With r²SCAN on HSE06 geometries, we obtain for Zn on Si's site next to interstitial Co in diamond cubic Si (Fd-3m) (charge -1, spin 1, about C3v symmetry, nucleus: Si with 4 Si at 2.35 to 2.36 Å, 4.53 Å from the atom with the most spin, mean of 3 alike) (remark: the isotropic part lacks core polarization) a ²⁹Si isotropic hyperfine coupling constant of -4.51 MHz and an anisotropic part b of the silicon-29 hyperfine interaction (where A∥ = a + 2b) of -0.49 MHz.
With PBEsol on HSE06 geometries, we obtain for As on Si's site next to vanadium (V, which isn't a vacancy) on Si's site in 4H-SiC (P63mc) (4H polytype, charge +1, spin 1/2, on the hexagonal site of Si and the quasi-cubic site of Si, about Cs symmetry, nucleus: Si with 4 C at 1.86 to 1.89 Å, 3.11 Å from the atom with the most spin, mean of 2 alike) (remark: the isotropic part lacks core polarization) a ²⁹Si isotropic hyperfine coupling constant of -32.8 MHz and an anisotropic part b of the silicon-29 hyperfine interaction (where A∥ = a + 2b) of -1.93 MHz.
Calculations on a Mn$_{Si}$ center in zinc blende SiGe (F-43m) (an ordered alloy, charge +1, spin 1, about Td symmetry, nucleus: Si with 4 Ge at 2.40 Å, 7.86 Å from the atom with the most spin, mean of 12 alike) with HSE06 hybrid DFT (remark: may be spin-contaminated; the isotropic part lacks core polarization) yield a ²⁹Si isotropic hyperfine coupling constant of 0.83 MHz and an anisotropic part b of the silicon-29 hyperfine interaction (where A∥ = a + 2b) of 0.92 MHz.
Calculations on Al$_{Si}$–Sn$_{Si}$ in alpha-quartz silica (P3$_2$21) (charge 0, spin 1/2, about C1 symmetry, nucleus: Si with 4 O at 1.59 to 1.62 Å, 3.34 Å from the atom with the most spin) with DD-PBE0 on HSE06 geometries (remark: HSE06, which gave the structure, may spread the hole too far; the isotropic part lacks core polarization) yield a ²⁹Si isotropic hyperfine coupling constant of 0.97 MHz and an anisotropic part b of the silicon-29 hyperfine interaction (where A∥ = a + 2b) of -0.40 MHz.
Calculations on vanadium incorporated on the Si sublattice in beta-silicon nitride (charge -1, spin 1, about Cs symmetry, nucleus: Si with 4 N at 1.68 to 1.75 Å, 2.95 Å from the atom with the most spin) with DD-PBE0 on HSE06 geometries (remark: the isotropic part lacks core polarization) yield a ²⁹Si isotropic hyperfine coupling constant of -12.2 MHz and an anisotropic part b of the silicon-29 hyperfine interaction (where A∥ = a + 2b) of -0.79 MHz.
With PBEsol on HSE06 geometries, we obtain for Co on Si's site in Si2N2O (Cmc21) (charge -1, spin 2, about C1 symmetry, nucleus: Si with 1 O at 1.59 Å and 3 N at 1.73 to 1.74 Å, 3.16 Å from the atom with the most spin) (remark: the isotropic part lacks core polarization) a ²⁹Si isotropic hyperfine coupling constant of -7.72 MHz and an anisotropic part b of the silicon-29 hyperfine interaction (where A∥ = a + 2b) of -0.94 MHz.
With HSE06 hybrid DFT, we obtain for Al$_{Si}$–H$_{i}$ in zirconium silicate (I4$_1$/amd) (charge +1, spin 1/2, about C1 symmetry, nucleus: Si with 4 O at 1.62 to 1.63 Å, 3.44 Å from the atom with the most spin) (remark: the isotropic part lacks core polarization) a ²⁹Si isotropic hyperfine coupling constant of 2.30 MHz and an anisotropic part b of the silicon-29 hyperfine interaction (where A∥ = a + 2b) of -0.36 MHz.